Formula  System  Method  Remark  ΔΔE_TS (covered − clean, each vs. gas phase) [eV]
the reaction Ni(CH2CHCH2)2* → Ni(CH2CHCH2)* + CH2CHCH2* on Ni-terminated δ-Ni2Si(100) (axes b < a < c) precovered with 4.8 I per nm²  1.05 nm² cell  r2SCAN+rVV10//rev-vdW-DF2  the same calculation in rev-vdW-DF2 missed its lab check on clean surfaces' barriers; the layer rearranges into a higher form than its reference, and a lower one may exist; it binds differently on the clean surface  2.07